Calculated properties

GGA-PBE gives a substitutional F impurity at the O site (F_O) in HT-LCO (1/14 substitution) a lattice constant a of 2.854 Å, a lattice constant c of 14.15 Å, a mean distance from the doped site to its 6 nearest neighbours of 2.097 Å and a change in volume per atom of 1.413 %.

SCAN gives AsBr5Mg4 (space group P-62m) a volume of 28.6 Å³/atom.

PET-OMAD-S (machine-learned potential) predicts that a neutral Ti vacancy defect (v_Ti) in HfSi4Ti (space group Amm2) (30-atom supercell, elemental reference states) has a formation energy of 2.96 eV.

GGA-PBEsol gives Al2CS (11-20) (space group R3m) (film thickness 5.1 Å) a surface energy of 0.97 J/m2.

GGA-PBEsol gives the (010) surface of Cu3Al (space group P21/m) (8.1 Å film) a work function of 4.46 eV.

r²SCAN gives Cu (space group Fm-3m) a bulk modulus of 162 GPa. In the lab, it shows a bulk modulus of 138 GPa (fcc).

r2SCAN+rVV10 predicts that a substitutional Ag impurity at the Pt site (Ag_Pt) in GaHg2Pb2Pt (space group R-3m) (1/4 substitution) (remark: doubtful: it includes the strain energy of another functional's geometry) has a substitution energy of 0.89 eV.

GGA-PBE gives a substitutional Co impurity at the Ni site (Co_Ni) in nickel ditelluride (space group Pa-3) (1/8 substitution) (remark: doubtful: it includes the strain energy of another functional's geometry) a substitution energy of 0.21 eV.